DFT results

r2SCAN on r2SCAN+rVV10 geometries run on surface-hydroxylated m-HfO₂(1̄11) (2.3 OH_t and 2.3 OH_br per nm²), surface Hf atom (bonded to 6 O, and to N of the adsorbate; 1.4 Å below the adsorbate-free surface's top heavy atom; one of 2 alike) beside reacted W(NtBu)2(NMe2)2 (turned into C12H31N4OW (with OH from the slab, on Hf and O)), coverage = 0.57/nm2 (remark: other products may be lower) finished: net Bader charge of the hafnium atom in the ground state = 2.66 e, Bader charge on core-ionised Hf, counting the hole's positive charge = 2.77 e, max–min spread in initial-state Hf 4f7/2 chemical shifts among like atoms = 0.18 eV